Simulation summary

Within r2SCAN, ScOF (space group No. 14) is found to have a hole mass (normal to the ab plane) of 1.3 m_e, a hole mass (along b) of 5.6 m_e and a hole mass (along a) of 27 m_e.